Computed values

[DFT (r2SCAN)] BaSc₂S₄ (Pnma): nearest neighbours (Sc–S) = 2.54 Å, nearest neighbours (Ba–S) = 3.13 Å
[DFT (r2SCAN)] NaCa₆TiSi₄O₁₆(O₂) (P-1): nearest neighbours (O–O) = 1.34 Å, nearest neighbours (Si–O) = 1.60 Å, nearest neighbours (Ti–O) = 1.89 Å, nearest neighbours (Ca–O) = 2.22 Å, nearest neighbours (Na–O) = 2.31 Å
[DFT (r2SCAN)] Zr₄PtZn (I422): nearest neighbours (Pt–Zn) = 2.66 Å, nearest neighbours (Zr–Pt) = 2.87 Å
[r²SCAN+rVV10] Cs6SrCl8 (R-3): nearest neighbours (Sr–Cl) = 2.89 Å, nearest neighbours (Cs–Cl) = 3.44 Å
[DFT (r2SCAN)] MoRhPdPt (P4mm): nearest neighbours (Mo–Rh) = 2.65 Å, nearest neighbours (Mo–Pt) = 2.75 Å, nearest neighbours (Pd–Pd) = 2.75 Å
[DFT (r2SCAN)] LaIrGa (P-62m): nearest neighbours (Ir–Ga) = 2.67 Å, nearest neighbours (La–Ir) = 3.01 Å
[r²SCAN+U] PrCoIrO₆ (P312): nearest neighbours (Co–O) = 1.90 Å, nearest neighbours (Ir–O) = 1.93 Å, nearest neighbours (Pr–O) = 2.41 Å
[r²SCAN+rVV10] K₃Ce₂VSe₆ (C2/m): nearest neighbours (V–Se) = 2.74 Å, nearest neighbours (Ce–Se) = 2.91 Å, nearest neighbours (K–Se) = 3.22 Å
[DFT (r2SCAN)] Ca₂CdIrO₆ (R-3): nearest neighbours (Ir–O) = 1.93 Å, nearest neighbours (Cd–O) = 2.27 Å, nearest neighbours (Ca–O) = 2.30 Å
[DFT (r2SCAN)] Ba2Au5Ga4 (Fmmm): nearest neighbours (Au–Ga) = 2.59 Å, nearest neighbours (Ba–Au) = 3.57 Å
[DFT (r2SCAN)] SrAu₆Zn₆ (Immm): nearest neighbours (Zn–Zn) = 2.61 Å, nearest neighbours (Au–Zn) = 2.67 Å, nearest neighbours (Sr–Au) = 3.07 Å
[r²SCAN+rVV10] C₁₄H₁₆N₆O₄ (P2₁): nearest neighbours (C–H) = 1.08 Å, nearest neighbours (N–N) = 1.13 Å, nearest neighbours (C–C) = 1.39 Å, nearest neighbours (C–O) = 1.39 Å
[r²SCAN+rVV10] C₁₃H₁₀I₂N₂O (C2/c): nearest neighbours (H–N) = 1.02 Å, nearest neighbours (C–H) = 1.08 Å, nearest neighbours (C–O) = 1.24 Å, nearest neighbours (C–C) = 1.39 Å, nearest neighbours (C–I) = 2.10 Å
[DFT (r2SCAN)] Sr3Pt4Ga4 (Immm): nearest neighbours (Pt–Ga) = 2.48 Å, nearest neighbours (Sr–Pt) = 3.26 Å
[DFT (r2SCAN)] Sr2Mg6RhIr (Fm-3m): nearest neighbours (Mg–Rh) = 2.52 Å, nearest neighbours (Mg–Ir) = 2.53 Å, nearest neighbours (Sr–Mg) = 3.57 Å
[DFT (r2SCAN)] TaNbMo (Fmm2): nearest neighbours (Ta–Mo) = 2.71 Å, nearest neighbours (Nb–Mo) = 2.72 Å
[DFT (r2SCAN)] HfNiPtZn (I-4m2): nearest neighbours (Hf–Ni) = 2.73 Å, nearest neighbours (Hf–Pt) = 2.73 Å, nearest neighbours (Ni–Zn) = 2.73 Å
[DFT (r2SCAN)] Eu₂TeF₂ (I4/mmm): nearest neighbours (Eu–F) = 2.49 Å, nearest neighbours (Eu–Te) = 3.46 Å
[r²SCAN+rVV10] RbCuAsCl₆ (C2): nearest neighbours (Cu–Cl) = 2.23 Å, nearest neighbours (As–Cl) = 2.31 Å, nearest neighbours (Rb–Cl) = 3.21 Å
[DFT (r2SCAN)] CaPd₆Ag₆ (Immm): nearest neighbours (Pd–Pd) = 2.66 Å, nearest neighbours (Pd–Ag) = 2.70 Å, nearest neighbours (Ag–Ag) = 2.75 Å, nearest neighbours (Ca–Ag) = 3.22 Å
[DFT (r2SCAN)] AgCu2SiS4 (I-42m): nearest neighbours (Si–S) = 2.14 Å, nearest neighbours (Cu–S) = 2.29 Å, nearest neighbours (Ag–S) = 2.52 Å
[DFT (r2SCAN)] LiRuPdSi (F-43m): nearest neighbours (Li–Pd) = 2.51 Å, nearest neighbours (Li–Ru) = 2.51 Å, nearest neighbours (Ru–Si) = 2.51 Å
[DFT (r2SCAN)] Ca₃Ag₃Ga₈ (Immm): nearest neighbours (Ga–Ga) = 2.57 Å, nearest neighbours (Ag–Ga) = 2.67 Å, nearest neighbours (Ca–Ga) = 3.08 Å
[DFT (r2SCAN)] Ti4W2Ga3C3 (C2/c): nearest neighbours (W–C) = 2.05 Å, nearest neighbours (Ti–C) = 2.10 Å, nearest neighbours (W–Ga) = 2.75 Å